{"formula": "sapphire (Al2O3)", "case": "oxygen interstitial, charge +1, spin 1/2, about C1 symmetry, nucleus: Al with 6 O at 1.81 to 1.98 Å, 2.44 Å from the atom with the most spin", "xc": "PBEsol on HSE06 geometries", "²⁷Al quadrupolar coupling constant [MHz]": 3.08, "Voronoi spin population of the atom [electrons]": 0.003}
{"formula": "2H-AlN", "case": "nitrogen interstitial, charge -2, spin 1/2, about Cs symmetry, nucleus: Al with 4 N at 1.75 to 1.92 Å, 1.75 Å from the atom with the most spin", "xc": "DFT-HSE06", "remark": "this charge is never the stable one", "²⁷Al quadrupolar coupling constant [MHz]": -10.1, "nuclear quadrupole coupling asymmetry η": 0.66, "Voronoi spin population of the atom [electrons]": 0.002, "s-orbital spin population in the atom's PAW sphere [electrons]": -0.002, "d-orbital spin population in the atom's PAW sphere [electrons]": 0.005}